Simulation summary

According to PET-OMAD-S (machine-learned potential), ZnBr2 (space group I-42d) has an energy of formation of -0.99 eV/atom. When ZnBr2 (I41/acd) is measured, the formation enthalpy is -328.7 kJ/mol (298 K).
According to r2SCAN meta-GGA, a neutral tungsten vacancy defect in Ta₂WRu intermetallic (space group Fm3̄m, No. 225) (supercell of 32 atoms) has a density of states within about 0.4 eV of the Fermi level of 0.367 states/eV per atom.
According to MS-B86bl, the (110) surface plane of lanthanum yttrium nickel germanide (LaYNi₂Ge₄) (space group Amm2, No. 38) (5.9 Å slab) has a work function of 3.71 eV.
According to DFT (PBEsol), the (010) surface of SrCaPdGa (space group Amm2) (10.9 Å film) has a work function of 3.01 eV.
According to r2SCAN+D3(BJ), niobium molybdenum selenide (NbMoSe₄) (space group C2/m, No. 12) has a density of 6.596 g/cm³, a mean distance to the nearest neighbour of 2.545 Å, a lattice constant a of 26.24 Å, a lattice constant b of 3.388 Å, a lattice constant c of 5.863 Å and a β of the conventional cell of 102.8 °.
According to PET-OMat-S (machine-learned potential), the (101) surface plane of Ta₅Fe intermetallic (space group P4/mmm, No. 123) (9.1 Å slab) has a surface energy of 2.50 J/m2.
At the DFT-LDA level, the (110) surface plane of RhAuCuZn intermetallic (space group F4̄3m, No. 216) (10.6 Å slab) shows a density of states within about 0.2 eV of the Fermi level of 0.384 states/eV per atom.
At the HSE06 hybrid DFT level, the (100) surface plane of lanthanum copper rhodium germanide (LaCuRhGe₂) (space group I4̄m2, No. 119) (6.3 Å slab) shows a computed band gap of 0.00 eV.
At the HSE06 hybrid DFT level, the (110) surface plane of MgY₅Sc₄ intermetallic (space group P4/mmm, No. 123) (7.3 Å slab) shows a work function of 2.83 eV.
According to HSE06 hybrid DFT, a (100) film of TiMo₂Al₂ intermetallic (film thickness ~10 Å, plane indexed on the ordered lattice, Pt replacing the outermost Al atoms) has a work function of 4.29 eV.
At the MACE-MPA-0 (machine-learned potential) level, Bi substituting for Ge (site 3 of 3) in Sr2PtCu3Ge4 (space group C222) (1 in 12) shows a substitution energy of 0.37 eV.
According to MEAM (force field), the (101̄0) surface plane of Mn₅Co intermetallic (space group P6̄2m, No. 189) (7.4 Å slab) has a surface energy of 1.63 J/m2.
At the r2SCAN meta-GGA level, Nb₂Ru intermetallic (space group I4/mmm, No. 139) shows a lattice constant a of 3.202 Å and a lattice constant c of 9.681 Å.
At the r2SCAN+rVV10 level, In₄CdAs₄Se (space group R3m, No. 160) shows an energy of formation of -0.42 eV/atom.
At the HSE06 hybrid DFT level, Sn substituting for Ti in a sheet of HfZrTi2S8 (1 in 6) shows an electron affinity of 5.57 eV.
At the DFT-LDA level, tellurium replacing selenium (3-fold site) in lanthanum zirconium selenide (LaZr₄Se₈) (space group R3̄m, No. 166) (1 out of 16) (remark: doubtful: it includes the strain energy of another functional's geometry) shows a substitution energy of 0.75 eV.
According to r2SCAN meta-GGA, B substituting for O in YCu6O8 (space group Fm-3m) (1 in 32) has a substitution energy of -0.14 eV.
At the HSE06 hybrid DFT level, the (010) surface plane of AuCu₅ intermetallic (space group Cmmm, No. 65) (11.0 Å slab) shows a computed band gap of 0.00 eV.
At the HSE06 hybrid DFT level, magnesium replacing calcium in β-CaB₂H₈ (space group P4₂/m, No. 84) (1 out of 4) shows a lattice constant c of 4.314 Å, a mean distance from the doped site to its 20 nearest neighbours of 2.617 Å and a change in volume per atom of -2.128 %.
At the HSE06 hybrid DFT level, Y2Cu2P3 (space group P-1) (remark: doubtful: the average over energy may be far from the value at the Fermi level itself, and can even change the other way) shows a density of states within about 0.4 eV of the Fermi level of 0.056 states/eV per atom.
According to LAK, WCr₃ intermetallic (space group Fm3̄m, No. 225) (remark: doubtful) has a density of states within about 0.4 eV of the Fermi level of 0.613 states/eV per atom.
According to HISS, the (110) surface of K3NbSe2Te2 (space group Fmm2) (20.2 Å film) has an ionization energy of 5.85 eV.
At the HSE06 hybrid DFT level, bismuth replacing selenium (next to 1 Cu and 2 Sb) in Cu₂BaSb₂Se₆ (space group P1̄, No. 2) (1 out of 18) shows a computed widest gap near the Fermi level of 0.768 eV and a computed gap between filled and empty levels of 0.000 eV.
At the HSE06 hybrid DFT level, boron replacing carbon (site 2 of 3) in Zr₇C₃N₄ (space group Cm, No. 8) (1 out of 9) shows a density of states within about 0.4 eV of the Fermi level of 0.190 states/eV per atom.